Relaxed structures from a DFT study of the etch step (*O)2SiF2 + HCl(g) → (*O)SiClF2 + *OH (HCl breaking the Si-O back bond; once the site has reacted with 1 HF) on α-quartz SiO2(10-10) with 7.6 vicinal silanols per nm²

They can include metastable forms, forms that only their symmetry keeps from distorting, and reference structures, such as a clean host or a free molecule. Many lattices were held, and may come from another functional. Learned potentials proposed many of the starting structures, and made any amorphous part.

A slab (1 Cl, 2 F, 21 H, 69 O and 30 Si atoms), relaxed in r2SCAN+rVV10 with the first 50 atoms held:
123
Lattice="11.1211 0 0 0.9374 11.7659 0 0 0 25" pbc="T T F"
O 2.27 1.44 6
O 9.13 3.794 6
O 4.869 6.147 6
O 11.729 8.5 6
O 7.468 10.853 6
H 9.507 0.821 6.15
H 1.326 1.627 6.058
H 5.245 3.174 6.15
H 8.186 3.98 6.058
H 0.985 5.527 6.15
H 3.925 6.333 6.058
H 7.845 7.88 6.15
H 10.785 8.686 6.058
H 3.584 10.234 6.15
H 6.524 11.04 6.058
O 10.154 1.363 6.607
O 5.893 3.716 6.607
O 1.633 6.069 6.607
O 8.493 8.422 6.607
O 4.232 10.776 6.607
Si 2.844 0.477 7.166
Si 9.704 2.83 7.166
Si 5.443 5.183 7.166
Si 1.182 7.536 7.166
Si 8.042 9.889 7.166
O 4.239 1.069 7.729
O 11.099 3.422 7.729
O 6.838 5.776 7.729
O 2.577 8.129 7.729
O 9.437 10.482 7.729
O 1.736 0.404 8.335
O 8.596 2.757 8.335
O 4.335 5.111 8.335
O 11.195 7.464 8.335
O 6.935 9.817 8.335
O 6.589 1.14 8.897
O 2.328 3.493 8.897
O 9.188 5.846 8.897
O 4.928 8.199 8.897
O 11.788 10.553 8.897
Si 5.005 1.33 9.123
Si 0.744 3.684 9.123
Si 7.604 6.037 9.123
Si 3.343 8.39 9.123
Si 10.203 10.743 9.123
Si 8.002 1.723 9.425
Si 3.741 4.076 9.425
Si 10.601 6.429 9.425
Si 6.34 8.782 9.425
Si 2.079 11.135 9.425
O 9.006 0.483 9.645
O 4.744 2.833 9.659
O 0.478 5.185 9.652
O 7.349 7.546 9.652
O 3.087 9.897 9.664
O 4.408 0.268 10.179
O 0.218 2.62 10.23
O 7.016 4.978 10.187
O 2.747 7.34 10.192
O 9.734 9.707 10.265
O 1.015 0.15 10.844
O 7.783 2.497 10.815
O 3.511 4.864 10.812
O 10.425 7.214 10.821
O 6.118 9.562 10.819
Si 0.653 1.637 11.437
Si 7.43 3.974 11.378
Si 3.158 6.335 11.388
Si 10.139 8.678 11.442
Si 5.774 11.041 11.368
H 3.648 11.132 12.039
O 1.999 2.187 12.149
O 8.758 4.554 12.082
O 4.489 6.944 12.072
O 7.077 11.611 12.103
O 11.468 9.153 12.265
O 6.179 3.85 12.381
O 1.916 6.248 12.407
O 8.86 8.601 12.419
O 4.519 10.929 12.415
O 10.539 1.494 12.46
O 6.88 7.001 13.124
O 9.478 11.661 13.194
O 11.102 4.614 13.25
H 4.725 9.45 13.322
Si 6.977 0.177 13.442
Si 5.311 7.256 13.42
O 4.281 2.357 13.452
Si 9.528 4.873 13.463
Si 2.684 2.61 13.57
Si 1.386 5.336 13.646
Si 8.295 7.632 13.585
Si 9.939 0.601 13.68
Si 5.763 2.962 13.676
O 6.783 1.721 13.837
O 9.331 6.429 13.846
Si 11.856 9.528 13.799
O 2.48 4.178 13.883
O 5.074 8.772 13.936
O 11.886 11.13 13.966
O 2.268 9.102 14.234
O 4.883 6.232 14.619
O 8.969 3.941 14.675
O 7.392 10.965 14.65
O 1.995 1.814 14.787
H 6.444 10.947 14.84
H 2.098 0.865 14.904
H 8.034 4.017 14.945
O 10.963 8.704 14.86
H 7.877 9.38 14.927
O 9.764 1.414 15.038
H 9.507 2.357 15.006
O 6.009 3.852 15.005
H 5.585 4.74 14.996
O 1.271 6.218 14.989
H 0.627 6.946 15.033
O 8.254 8.471 14.973
H 9.999 8.781 15.023
H 4.23 6.555 15.254
Si 2.88 9.291 15.712
Cl 4.154 10.862 15.933
F 3.589 7.984 16.237
F 1.743 9.59 16.753

A slab (1 Cl, 2 F, 21 H, 69 O and 30 Si atoms), relaxed in r2SCAN+rVV10 with the first 50 atoms held:
123
Lattice="11.1211 0 0 0.9374 11.7659 0 0 0 25" pbc="T T F"
O 2.27 1.44 6
O 9.13 3.794 6
O 4.869 6.147 6
O 11.729 8.5 6
O 7.468 10.853 6
H 9.507 0.821 6.15
H 1.326 1.627 6.058
H 5.245 3.174 6.15
H 8.186 3.98 6.058
H 0.985 5.527 6.15
H 3.925 6.333 6.058
H 7.845 7.88 6.15
H 10.785 8.686 6.058
H 3.584 10.234 6.15
H 6.524 11.04 6.058
O 10.154 1.363 6.607
O 5.893 3.716 6.607
O 1.633 6.069 6.607
O 8.493 8.422 6.607
O 4.232 10.776 6.607
Si 2.844 0.477 7.166
Si 9.704 2.83 7.166
Si 5.443 5.183 7.166
Si 1.182 7.536 7.166
Si 8.042 9.889 7.166
O 4.239 1.069 7.729
O 11.099 3.422 7.729
O 6.838 5.776 7.729
O 2.577 8.129 7.729
O 9.437 10.482 7.729
O 1.736 0.404 8.335
O 8.596 2.757 8.335
O 4.335 5.111 8.335
O 11.195 7.464 8.335
O 6.935 9.817 8.335
O 6.589 1.14 8.897
O 2.328 3.493 8.897
O 9.188 5.846 8.897
O 4.928 8.199 8.897
O 11.788 10.553 8.897
Si 5.005 1.33 9.123
Si 0.744 3.684 9.123
Si 7.604 6.037 9.123
Si 3.343 8.39 9.123
Si 10.203 10.743 9.123
Si 8.002 1.723 9.425
Si 3.741 4.076 9.425
Si 10.601 6.429 9.425
Si 6.34 8.782 9.425
Si 2.079 11.135 9.425
O 9.008 0.483 9.65
O 4.745 2.834 9.658
O 0.481 5.186 9.656
O 7.347 7.544 9.652
O 3.082 9.896 9.66
O 4.418 0.257 10.168
O 11.311 2.615 10.21
O 7.046 4.985 10.209
O 2.784 7.347 10.225
O 9.673 9.699 10.234
O 1 0.145 10.841
O 7.802 2.504 10.82
O 3.554 4.871 10.814
O 10.412 7.217 10.818
O 6.107 9.557 10.818
Si 0.674 1.643 11.405
Si 7.485 3.984 11.391
Si 3.188 6.328 11.41
Si 10.066 8.678 11.418
Si 5.776 11.04 11.375
O 2.049 2.24 12.015
O 8.831 4.553 12.089
H 3.683 11.162 12.104
O 7.123 11.609 12.053
O 4.493 6.915 12.175
O 11.369 9.224 12.217
O 6.252 3.898 12.423
O 1.927 6.179 12.403
O 8.78 8.547 12.387
O 10.597 1.509 12.478
O 4.57 11.01 12.455
O 9.508 11.686 13.165
Si 7.001 0.181 13.395
O 4.334 2.346 13.383
O 11.132 4.628 13.391
O 6.851 7.017 13.374
Si 2.728 2.531 13.465
Si 9.549 4.886 13.499
Si 5.264 7.169 13.566
Si 9.974 0.592 13.659
Si 5.8 2.957 13.666
Si 1.469 5.283 13.681
Si 8.315 7.656 13.658
O 2.469 9.259 13.678
Si 0.872 9.547 13.674
O 6.83 1.725 13.805
O 2.513 4.075 13.895
O 9.341 6.437 13.878
O 11.86 11.112 14.019
O 4.993 8.669 14.117
O 2.002 1.481 14.434
O 7.412 10.981 14.614
O 8.947 3.934 14.683
O 4.761 6.107 14.706
Si 3.678 9.348 14.734
O 11.355 8.596 14.827
H 6.474 11.039 14.839
H 9.463 2.378 14.948
H 8.007 4.014 14.94
O 9.793 1.449 15.019
O 6.011 3.787 15.041
O 1.591 6.171 15.023
O 8.452 8.544 15.004
H 8.058 9.445 14.978
H 5.546 4.651 15.083
H 3.859 6.184 15.059
H 1.092 7.008 15.095
H 10.41 8.65 15.063
F 4.073 10.782 15.238
H 1.979 1.511 15.401
F 3.245 8.55 16.026
H 10.9 1.332 16.316
Cl 0.697 1.292 17.265

A slab (1 Cl, 2 F, 21 H, 69 O and 30 Si atoms), relaxed in r2SCAN+rVV10 with the first 50 atoms held:
123
Lattice="11.1211 0 0 0.9374 11.7659 0 0 0 25" pbc="T T F"
O 2.27 1.44 6
O 9.13 3.794 6
O 4.869 6.147 6
O 11.729 8.5 6
O 7.468 10.853 6
H 9.507 0.821 6.15
H 1.326 1.627 6.058
H 5.245 3.174 6.15
H 8.186 3.98 6.058
H 0.985 5.527 6.15
H 3.925 6.333 6.058
H 7.845 7.88 6.15
H 10.785 8.686 6.058
H 3.584 10.234 6.15
H 6.524 11.04 6.058
O 10.154 1.363 6.607
O 5.893 3.716 6.607
O 1.633 6.069 6.607
O 8.493 8.422 6.607
O 4.232 10.776 6.607
Si 2.844 0.477 7.166
Si 9.704 2.83 7.166
Si 5.443 5.183 7.166
Si 1.182 7.536 7.166
Si 8.042 9.889 7.166
O 4.239 1.069 7.729
O 11.099 3.422 7.729
O 6.838 5.776 7.729
O 2.577 8.129 7.729
O 9.437 10.482 7.729
O 1.736 0.404 8.335
O 8.596 2.757 8.335
O 4.335 5.111 8.335
O 11.195 7.464 8.335
O 6.935 9.817 8.335
O 6.589 1.14 8.897
O 2.328 3.493 8.897
O 9.188 5.846 8.897
O 4.928 8.199 8.897
O 11.788 10.553 8.897
Si 5.005 1.33 9.123
Si 0.744 3.684 9.123
Si 7.604 6.037 9.123
Si 3.343 8.39 9.123
Si 10.203 10.743 9.123
Si 8.002 1.723 9.425
Si 3.741 4.076 9.425
Si 10.601 6.429 9.425
Si 6.34 8.782 9.425
Si 2.079 11.135 9.425
O 9.01 0.484 9.649
O 4.744 2.835 9.654
O 0.48 5.186 9.655
O 7.347 7.544 9.652
O 3.085 9.899 9.659
O 4.467 0.272 10.209
O 0.21 2.615 10.215
O 7.049 4.985 10.211
O 2.775 7.349 10.216
O 9.662 9.696 10.225
O 0.999 0.145 10.843
O 7.794 2.501 10.82
O 3.548 4.875 10.812
O 10.39 7.208 10.816
O 6.093 9.552 10.818
Si 0.691 1.648 11.414
Si 7.479 3.981 11.395
Si 3.168 6.331 11.405
Si 10.042 8.67 11.41
Si 5.718 11.009 11.416
H 3.567 11.108 11.924
O 2.061 2.207 12.056
O 8.82 4.539 12.107
O 4.458 6.923 12.187
O 11.351 9.201 12.201
O 7.003 11.482 12.26
O 6.237 3.896 12.416
O 1.887 6.192 12.372
O 8.759 8.544 12.384
O 4.413 10.969 12.373
O 10.614 1.555 12.485
O 9.499 11.734 13.011
Si 7.022 0.193 13.445
O 4.339 2.331 13.39
O 11.12 4.646 13.407
O 6.816 7.029 13.363
Si 2.739 2.547 13.502
Si 9.534 4.883 13.517
Si 9.947 0.597 13.602
Si 5.232 7.194 13.572
Si 5.795 2.965 13.668
Si 1.459 5.303 13.663
Si 8.282 7.655 13.652
O 2.418 9.202 13.691
Si 0.833 9.536 13.662
O 6.843 1.746 13.813
O 2.521 4.109 13.845
O 9.301 6.433 13.886
O 11.85 11.119 13.933
O 4.965 8.706 14.101
O 2.04 1.691 14.666
O 8.952 3.929 14.708
O 4.741 6.143 14.726
Si 3.645 9.377 14.711
O 11.29 8.619 14.824
O 7.591 11.078 14.785
H 2.311 0.791 14.88
O 9.704 1.371 14.997
H 9.456 2.324 14.972
O 5.994 3.804 15.038
H 8.014 4.011 14.965
O 1.606 6.199 15
O 8.403 8.546 14.997
H 8.027 9.454 14.979
H 5.526 4.667 15.08
H 3.831 6.201 15.061
H 1.084 7.019 15.091
H 10.345 8.679 15.06
F 3.943 10.871 15.119
H 7.655 11.553 15.621
F 3.282 8.648 16.062
H 10.786 0.652 16.361
Cl 1.243 11.666 17.206

A slab (1 Cl, 2 F, 21 H, 69 O and 30 Si atoms), relaxed in r2SCAN+rVV10 with the first 50 atoms held:
123
Lattice="11.1211 0 0 0.9374 11.7659 0 0 0 25" pbc="T T F"
O 2.27 1.44 6
O 9.13 3.794 6
O 4.869 6.147 6
O 11.729 8.5 6
O 7.468 10.853 6
H 9.507 0.821 6.15
H 1.326 1.627 6.058
H 5.245 3.174 6.15
H 8.186 3.98 6.058
H 0.985 5.527 6.15
H 3.925 6.333 6.058
H 7.845 7.88 6.15
H 10.785 8.686 6.058
H 3.584 10.234 6.15
H 6.524 11.04 6.058
O 10.154 1.363 6.607
O 5.893 3.716 6.607
O 1.633 6.069 6.607
O 8.493 8.422 6.607
O 4.232 10.776 6.607
Si 2.844 0.477 7.166
Si 9.704 2.83 7.166
Si 5.443 5.183 7.166
Si 1.182 7.536 7.166
Si 8.042 9.889 7.166
O 4.239 1.069 7.729
O 11.099 3.422 7.729
O 6.838 5.776 7.729
O 2.577 8.129 7.729
O 9.437 10.482 7.729
O 1.736 0.404 8.335
O 8.596 2.757 8.335
O 4.335 5.111 8.335
O 11.195 7.464 8.335
O 6.935 9.817 8.335
O 6.589 1.14 8.897
O 2.328 3.493 8.897
O 9.188 5.846 8.897
O 4.928 8.199 8.897
O 11.788 10.553 8.897
Si 5.005 1.33 9.123
Si 0.744 3.684 9.123
Si 7.604 6.037 9.123
Si 3.343 8.39 9.123
Si 10.203 10.743 9.123
Si 8.002 1.723 9.425
Si 3.741 4.076 9.425
Si 10.601 6.429 9.425
Si 6.34 8.782 9.425
Si 2.079 11.135 9.425
O 9.01 0.484 9.649
O 4.744 2.834 9.656
O 0.48 5.186 9.656
O 7.346 7.544 9.654
O 3.084 9.897 9.661
O 4.445 0.262 10.186
O 0.209 2.616 10.218
O 7.053 4.985 10.213
O 2.78 7.348 10.22
O 9.655 9.696 10.222
O 0.998 0.142 10.842
O 7.802 2.502 10.82
O 3.548 4.87 10.813
O 10.391 7.213 10.816
O 6.1 9.555 10.82
Si 0.686 1.643 11.417
Si 7.499 3.985 11.394
Si 3.178 6.328 11.405
Si 10.048 8.677 11.406
Si 5.753 11.028 11.398
O 2.064 2.203 12.048
H 3.624 11.098 11.978
O 8.848 4.548 12.089
O 4.482 6.911 12.173
O 11.359 9.221 12.185
O 7.067 11.552 12.161
O 6.275 3.905 12.435
O 1.908 6.19 12.387
O 8.775 8.558 12.397
O 4.485 11 12.41
O 10.621 1.539 12.497
O 9.536 11.694 13.052
O 4.361 2.332 13.342
Si 7.052 0.184 13.413
O 11.137 4.635 13.405
O 6.839 7.009 13.365
Si 2.762 2.536 13.482
Si 9.552 4.878 13.508
Si 5.252 7.17 13.561
Si 8.303 7.643 13.645
O 2.454 9.21 13.628
Si 0.866 9.546 13.636
Si 9.973 0.599 13.651
Si 5.814 2.951 13.664
Si 1.476 5.287 13.669
O 6.847 1.723 13.816
O 2.535 4.091 13.849
O 9.334 6.435 13.874
O 11.891 11.116 13.963
O 4.986 8.683 14.091
O 2.109 1.659 14.66
O 8.95 3.945 14.698
O 4.756 6.124 14.716
Si 3.653 9.335 14.688
O 7.629 10.999 14.702
H 2.348 0.734 14.782
O 11.35 8.608 14.803
H 8.123 9.49 14.897
O 9.722 1.376 15.02
H 9.464 2.318 14.995
O 5.99 3.775 15.046
H 8.011 4.016 14.95
O 1.624 6.176 15.011
O 8.403 8.539 15
H 5.526 4.639 15.085
H 3.845 6.184 15.051
H 1.122 7.01 15.086
H 10.412 8.666 15.054
F 3.94 10.82 15.15
H 6.873 11.192 15.267
F 3.221 8.576 16
H 7.163 8.683 16.55
Cl 6.283 9.306 17.265

A slab (1 Cl, 2 F, 21 H, 69 O and 30 Si atoms), relaxed in r2SCAN+rVV10 with the first 50 atoms held:
123
Lattice="11.1211 0 0 0.9374 11.7659 0 0 0 25" pbc="T T F"
O 2.27 1.44 6
O 9.13 3.794 6
O 4.869 6.147 6
O 11.729 8.5 6
O 7.468 10.853 6
H 9.507 0.821 6.15
H 1.326 1.627 6.058
H 5.245 3.174 6.15
H 8.186 3.98 6.058
H 0.985 5.527 6.15
H 3.925 6.333 6.058
H 7.845 7.88 6.15
H 10.785 8.686 6.058
H 3.584 10.234 6.15
H 6.524 11.04 6.058
O 10.154 1.363 6.607
O 5.893 3.716 6.607
O 1.633 6.069 6.607
O 8.493 8.422 6.607
O 4.232 10.776 6.607
Si 2.844 0.477 7.166
Si 9.704 2.83 7.166
Si 5.443 5.183 7.166
Si 1.182 7.536 7.166
Si 8.042 9.889 7.166
O 4.239 1.069 7.729
O 11.099 3.422 7.729
O 6.838 5.776 7.729
O 2.577 8.129 7.729
O 9.437 10.482 7.729
O 1.736 0.404 8.335
O 8.596 2.757 8.335
O 4.335 5.111 8.335
O 11.195 7.464 8.335
O 6.935 9.817 8.335
O 6.589 1.14 8.897
O 2.328 3.493 8.897
O 9.188 5.846 8.897
O 4.928 8.199 8.897
O 11.788 10.553 8.897
Si 5.005 1.33 9.123
Si 0.744 3.684 9.123
Si 7.604 6.037 9.123
Si 3.343 8.39 9.123
Si 10.203 10.743 9.123
Si 8.002 1.723 9.425
Si 3.741 4.076 9.425
Si 10.601 6.429 9.425
Si 6.34 8.782 9.425
Si 2.079 11.135 9.425
O 9.014 0.486 9.649
O 4.739 2.832 9.655
O 0.482 5.186 9.653
O 7.344 7.543 9.651
O 3.086 9.901 9.651
O 4.473 0.278 10.221
O 11.325 2.618 10.217
O 7.058 4.984 10.213
O 2.789 7.358 10.233
O 9.613 9.689 10.192
O 1.007 0.147 10.843
O 7.79 2.495 10.82
O 3.596 4.897 10.81
O 10.381 7.211 10.811
O 6.092 9.544 10.824
Si 0.677 1.648 11.416
Si 7.505 3.981 11.393
Si 3.197 6.346 11.424
Si 9.993 8.672 11.386
Si 5.728 11.002 11.414
H 3.629 11.405 11.868
O 2.068 2.188 12.038
O 8.867 4.521 12.076
O 4.458 6.984 12.234
O 11.276 9.254 12.158
O 8.701 8.511 12.345
O 4.359 10.94 12.31
O 7.005 11.462 12.273
O 6.282 3.909 12.437
O 1.912 6.141 12.372
O 10.619 1.538 12.499
H 3.154 9.668 12.994
O 9.532 11.681 13.01
O 4.375 2.297 13.297
Si 7.059 0.17 13.44
O 11.154 4.603 13.408
O 6.828 6.957 13.407
O 2.498 9.089 13.421
Si 2.779 2.504 13.472
Si 9.57 4.861 13.494
Si 0.95 9.515 13.544
Si 9.983 0.547 13.621
Si 5.815 2.938 13.647
Si 5.247 7.194 13.623
Si 8.297 7.618 13.636
Si 1.495 5.254 13.665
O 6.872 1.728 13.795
O 9.352 6.42 13.837
O 2.547 4.05 13.861
O 11.937 11.086 13.9
O 5.12 8.715 14.213
O 2.14 1.592 14.63
O 8.969 3.921 14.684
O 11.489 8.563 14.737
H 2.453 0.694 14.781
O 4.704 6.156 14.761
O 7.607 11.055 14.773
H 8.038 4.016 14.947
O 9.696 1.299 15.006
H 9.47 2.249 14.979
O 5.935 3.755 15.04
O 1.656 6.15 15.001
H 3.762 6.198 15.012
H 1.208 7.023 15.017
O 8.468 8.509 14.974
H 10.545 8.597 14.968
H 8.095 9.416 14.976
H 5.467 4.616 15.079
F 4.408 10.954 15.282
Si 4.768 9.447 15.592
H 7.71 11.504 15.619
F 6.032 9.49 16.53
Cl 3.274 8.624 16.645

A slab (1 Cl, 2 F, 21 H, 69 O and 30 Si atoms), relaxed in r2SCAN+rVV10 with the first 50 atoms held:
123
Lattice="11.1211 0 0 0.9374 11.7659 0 0 0 25" pbc="T T F"
O 2.27 1.44 6
O 9.13 3.794 6
O 4.869 6.147 6
O 11.729 8.5 6
O 7.468 10.853 6
H 9.507 0.821 6.15
H 1.326 1.627 6.058
H 5.245 3.174 6.15
H 8.186 3.98 6.058
H 0.985 5.527 6.15
H 3.925 6.333 6.058
H 7.845 7.88 6.15
H 10.785 8.686 6.058
H 3.584 10.234 6.15
H 6.524 11.04 6.058
O 10.154 1.363 6.607
O 5.893 3.716 6.607
O 1.633 6.069 6.607
O 8.493 8.422 6.607
O 4.232 10.776 6.607
Si 2.844 0.477 7.166
Si 9.704 2.83 7.166
Si 5.443 5.183 7.166
Si 1.182 7.536 7.166
Si 8.042 9.889 7.166
O 4.239 1.069 7.729
O 11.099 3.422 7.729
O 6.838 5.776 7.729
O 2.577 8.129 7.729
O 9.437 10.482 7.729
O 1.736 0.404 8.335
O 8.596 2.757 8.335
O 4.335 5.111 8.335
O 11.195 7.464 8.335
O 6.935 9.817 8.335
O 6.589 1.14 8.897
O 2.328 3.493 8.897
O 9.188 5.846 8.897
O 4.928 8.199 8.897
O 11.788 10.553 8.897
Si 5.005 1.33 9.123
Si 0.744 3.684 9.123
Si 7.604 6.037 9.123
Si 3.343 8.39 9.123
Si 10.203 10.743 9.123
Si 8.002 1.723 9.425
Si 3.741 4.076 9.425
Si 10.601 6.429 9.425
Si 6.34 8.782 9.425
Si 2.079 11.135 9.425
O 9.013 0.485 9.646
O 4.745 2.837 9.649
O 0.49 5.193 9.649
O 7.342 7.543 9.652
O 3.07 9.886 9.682
O 4.449 0.268 10.205
O 0.217 2.628 10.222
O 7.076 4.99 10.223
O 9.598 9.684 10.186
O 2.807 7.392 10.287
O 0.936 0.138 10.824
O 7.818 2.51 10.818
O 3.6 4.892 10.809
O 10.376 7.213 10.811
O 6.085 9.559 10.816
Si 0.744 1.648 11.393
Si 7.562 3.998 11.398
Si 3.224 6.325 11.44
Si 9.967 8.67 11.383
Si 5.889 11.061 11.403
H 2.636 9.058 11.829
O 2.177 2.168 11.934
O 7.317 11.614 11.922
O 8.937 4.536 12.063
O 11.259 9.261 12.135
O 4.486 6.949 12.25
O 1.947 6.141 12.403
O 8.711 8.518 12.38
O 6.365 3.957 12.473
O 10.752 1.627 12.552
H 4.086 10.456 12.644
O 4.847 11.067 12.638
O 2.645 9.36 12.749
O 9.712 11.704 12.986
O 4.475 2.3 13.237
Si 7.211 0.188 13.26
Si 1.141 9.605 13.336
Si 2.872 2.441 13.381
O 6.835 6.992 13.44
O 11.192 4.63 13.461
Si 9.601 4.864 13.507
Si 10.128 0.591 13.631
Si 5.91 2.917 13.631
O 6.977 1.713 13.711
Si 1.562 5.202 13.679
Si 5.252 7.111 13.663
Si 8.313 7.634 13.688
O 2.584 3.971 13.814
O 0.972 11.118 13.842
O 9.354 6.417 13.864
O 4.943 8.573 14.325
H 2.335 0.546 14.491
O 2.26 1.504 14.538
O 7.707 10.982 14.498
O 0.923 8.602 14.615
O 9.004 3.892 14.67
O 4.755 5.983 14.729
H 8.07 3.956 14.938
H 8.179 9.458 14.934
O 9.861 1.286 15.046
H 9.582 2.221 15.038
H 3.817 5.999 15.007
O 1.83 6.075 15.022
H 1.501 6.997 14.987
O 8.437 8.514 15.027
H 6.939 11.218 15.029
O 6.036 3.657 15.065
H 5.563 4.515 15.122
H 11.274 8.788 15.168
F 3.369 10.426 15.231
Si 4.487 9.379 15.615
F 5.679 10.26 16.164
Cl 3.8 8.223 17.097

A slab (1 Cl, 2 F, 21 H, 69 O and 30 Si atoms), relaxed in r2SCAN+rVV10 with the first 50 atoms held:
123
Lattice="11.1211 0 0 0.9374 11.7659 0 0 0 25" pbc="T T F"
O 2.27 1.44 6
O 9.13 3.794 6
O 4.869 6.147 6
O 11.729 8.5 6
O 7.468 10.853 6
H 9.507 0.821 6.15
H 1.326 1.627 6.058
H 5.245 3.174 6.15
H 8.186 3.98 6.058
H 0.985 5.527 6.15
H 3.925 6.333 6.058
H 7.845 7.88 6.15
H 10.785 8.686 6.058
H 3.584 10.234 6.15
H 6.524 11.04 6.058
O 10.154 1.363 6.607
O 5.893 3.716 6.607
O 1.633 6.069 6.607
O 8.493 8.422 6.607
O 4.232 10.776 6.607
Si 2.844 0.477 7.166
Si 9.704 2.83 7.166
Si 5.443 5.183 7.166
Si 1.182 7.536 7.166
Si 8.042 9.889 7.166
O 4.239 1.069 7.729
O 11.099 3.422 7.729
O 6.838 5.776 7.729
O 2.577 8.129 7.729
O 9.437 10.482 7.729
O 1.736 0.404 8.335
O 8.596 2.757 8.335
O 4.335 5.111 8.335
O 11.195 7.464 8.335
O 6.935 9.817 8.335
O 6.589 1.14 8.897
O 2.328 3.493 8.897
O 9.188 5.846 8.897
O 4.928 8.199 8.897
O 11.788 10.553 8.897
Si 5.005 1.33 9.123
Si 0.744 3.684 9.123
Si 7.604 6.037 9.123
Si 3.343 8.39 9.123
Si 10.203 10.743 9.123
Si 8.002 1.723 9.425
Si 3.741 4.076 9.425
Si 10.601 6.429 9.425
Si 6.34 8.782 9.425
Si 2.079 11.135 9.425
O 9.01 0.484 9.654
O 4.744 2.835 9.652
O 0.487 5.19 9.652
O 7.341 7.54 9.656
O 3.083 9.896 9.655
O 4.46 0.269 10.205
O 11.319 2.627 10.221
O 7.077 4.988 10.227
O 2.819 7.351 10.248
O 9.577 9.68 10.167
O 0.952 0.143 10.827
O 7.8 2.499 10.824
O 3.62 4.89 10.817
O 10.381 7.216 10.811
O 6.084 9.552 10.819
Si 0.714 1.644 11.398
Si 7.569 3.993 11.393
Si 3.216 6.332 11.431
Si 9.952 8.674 11.363
Si 5.811 11.037 11.408
O 2.121 2.22 11.952
O 8.958 4.521 12.04
O 11.208 9.304 12.137
O 7.189 11.552 12.074
O 4.47 6.94 12.292
O 8.663 8.495 12.323
H 3.824 10.554 12.345
O 1.938 6.112 12.387
O 6.405 3.976 12.506
O 4.653 11.026 12.535
O 10.717 1.571 12.554
O 2.506 9.242 12.973
O 9.623 11.711 13.019
O 4.455 2.349 13.18
Si 7.131 0.187 13.35
Si 2.854 2.466 13.38
Si 0.988 9.542 13.442
O 11.174 4.647 13.486
Si 9.584 4.865 13.494
Si 5.879 2.943 13.64
O 6.791 7.151 13.597
H 3.212 9.013 13.597
Si 10.065 0.568 13.652
Si 1.548 5.218 13.684
Si 5.195 7.154 13.71
Si 8.327 7.678 13.68
O 6.918 1.719 13.787
O 9.295 6.41 13.846
O 2.554 3.977 13.871
O 11.977 11.072 13.934
O 4.744 8.621 14.336
H 2.649 0.563 14.519
O 2.306 1.462 14.516
O 7.594 11.02 14.631
O 8.969 3.904 14.659
O 11.687 8.523 14.654
O 4.72 6.056 14.817
H 8.042 3.999 14.935
O 9.786 1.309 15.045
H 9.523 2.248 15.009
O 1.811 6.125 15.009
H 3.766 6.051 15.049
H 1.372 7.004 15.011
O 8.684 8.595 14.965
H 10.77 8.581 14.979
H 8.295 9.497 14.967
O 5.952 3.686 15.077
H 5.483 4.544 15.134
H 7.462 11.513 15.448
F 4.632 10.882 15.584
Si 4.791 9.328 15.781
F 6.17 9.078 16.487
Cl 3.297 8.685 16.95

A slab (1 Cl, 2 F, 21 H, 69 O and 30 Si atoms), relaxed in r2SCAN+rVV10 with the first 50 atoms held:
123
Lattice="11.1211 0 0 0.9374 11.7659 0 0 0 25" pbc="T T F"
O 2.27 1.44 6
O 9.13 3.794 6
O 4.869 6.147 6
O 11.729 8.5 6
O 7.468 10.853 6
H 1.326 1.627 6.058
H 8.186 3.98 6.058
H 3.925 6.333 6.058
H 10.785 8.686 6.058
H 6.524 11.04 6.058
H 9.506 0.821 6.15
H 5.246 3.174 6.15
H 0.985 5.527 6.15
H 7.845 7.88 6.15
H 3.584 10.234 6.15
O 10.154 1.363 6.607
O 5.894 3.716 6.607
O 1.632 6.069 6.607
O 8.493 8.422 6.607
O 4.232 10.776 6.607
Si 2.844 0.477 7.166
Si 9.704 2.83 7.166
Si 5.443 5.183 7.166
Si 1.182 7.536 7.166
Si 8.042 9.89 7.166
O 4.239 1.069 7.729
O 11.099 3.422 7.729
O 6.838 5.776 7.729
O 2.577 8.129 7.729
O 9.437 10.482 7.729
O 1.736 0.404 8.334
O 8.596 2.757 8.334
O 4.335 5.11 8.334
O 11.196 7.464 8.334
O 6.935 9.817 8.334
O 6.589 1.14 8.897
O 2.328 3.493 8.897
O 9.188 5.846 8.897
O 4.928 8.199 8.897
O 11.788 10.552 8.897
Si 5.005 1.33 9.123
Si 0.744 3.684 9.123
Si 7.604 6.037 9.123
Si 3.343 8.39 9.123
Si 10.203 10.743 9.123
Si 8.002 1.723 9.425
Si 3.741 4.076 9.425
Si 10.601 6.429 9.425
Si 6.34 8.782 9.425
Si 2.079 11.135 9.425
O 9.014 0.486 9.649
O 4.739 2.831 9.656
O 0.482 5.187 9.653
O 7.344 7.543 9.652
O 3.087 9.901 9.652
O 4.47 0.277 10.219
O 11.328 2.62 10.221
O 7.055 4.984 10.213
O 2.79 7.358 10.234
O 9.614 9.689 10.194
O 1.004 0.146 10.842
O 7.79 2.495 10.82
O 3.594 4.897 10.81
O 10.382 7.211 10.81
O 6.092 9.543 10.824
Si 0.676 1.646 11.417
Si 7.503 3.981 11.392
Si 3.195 6.345 11.424
Si 9.995 8.672 11.387
Si 5.729 11.001 11.412
H 3.634 11.413 11.878
O 2.068 2.178 12.045
O 8.864 4.523 12.077
O 4.455 6.981 12.237
O 11.28 9.254 12.157
O 8.705 8.511 12.348
O 4.363 10.938 12.312
O 7.01 11.467 12.263
O 6.28 3.907 12.437
O 1.907 6.144 12.37
O 10.615 1.538 12.498
H 3.153 9.661 12.995
O 9.532 11.677 13.015
O 4.373 2.297 13.307
Si 7.058 0.169 13.437
O 11.151 4.602 13.407
O 6.828 6.957 13.403
O 2.497 9.085 13.428
Si 2.777 2.506 13.478
Si 9.567 4.859 13.495
Si 0.949 9.515 13.545
Si 9.984 0.546 13.621
Si 5.815 2.936 13.649
Si 5.247 7.19 13.625
Si 8.296 7.618 13.638
Si 1.49 5.256 13.662
O 6.872 1.725 13.795
O 9.348 6.418 13.842
O 2.546 4.055 13.855
O 11.941 11.088 13.898
O 5.113 8.706 14.221
O 2.135 1.609 14.646
O 8.964 3.917 14.683
O 11.483 8.566 14.737
H 2.41 0.696 14.781
O 4.709 6.145 14.76
O 7.595 11.05 14.765
H 8.032 4.012 14.946
O 9.699 1.299 15.006
H 9.466 2.248 14.978
O 5.944 3.754 15.041
O 1.652 6.151 14.999
H 3.768 6.187 15.014
H 1.205 7.023 15.017
O 8.462 8.509 14.976
H 10.54 8.601 14.969
H 8.087 9.416 14.973
H 5.474 4.614 15.079
F 4.337 10.931 15.278
Si 4.744 9.438 15.595
H 7.683 11.497 15.614
F 6.009 9.525 16.528
Cl 3.28 8.577 16.661
